First-principles data

Formula  Symmetry  Case  Method  Calculated E<sub>g</sub> [eV]  experiment
MgC<sub>2</sub>  P4<sub>2</sub>/mnm, tetragonal  +0.8% biaxial strain parallel to (001)  DD-RSH-CAM  4.78  -
HfZr<sub>4</sub>Se<sub>5</sub>Te<sub>5</sub>  P3m1, trigonal  -1.5% uniaxial strain parallel to [1-100]  HSE06  0.00  -
ferroelectric perovskite CdTiO<sub>3</sub>  Pna2<sub>1</sub>, orthorhombic  -  rSCAN  2.83  CdTiO3 (phase not stated): band gap = 2.8 eV
perovskite Ti<sub>3</sub>AlN  -  -  SCAN+rVV10  0.00  -
Ga<sub>2</sub>CS  I-42d, tetragonal  -  HSE06  2.55  -
Mg2Zn3SeSTe3  #20  -  GW (G₀W₀@r2SCAN)  2.97  -
L12 TiPt<sub>3</sub>  Pm-3m, cubic  -3% uniaxial strain parallel to [110]  vdW-DF3-opt2  0.00  -
tetradymite-type Bi<sub>2</sub>SeTe<sub>2</sub>  R-3m, rhombohedral  -  OFR2  0.42  band gap = 0.3 eV